According to r2SCAN+rVV10, Pca2₁ ZrO₂:N (3.12% anion-site substitution, 1.56% of O sites vacant for charge compensation) ((111) film at 0% biaxial strain, Zr32O61N2 cell, lowest unconstrained path found for polarization reversal in 32 formula units) has a V/N_cation at the transition state of 33.95 Å^3 and a calculated E_gap (at the transition state) of 3.87 eV.